Simulation summary

Formula & Symmetry & Method & Remark & Result \\
\hline
SrCaPt2Cd & Imm2 & PET-MAD-S 1.6 (machine-learned potential) & without LO-TO splitting & highest Γ-point phonon frequency 177 1/cm \\
Ge3Si11 & R3m & r²SCAN & - & theoretical minimum direct energy gap 1.542 eV \\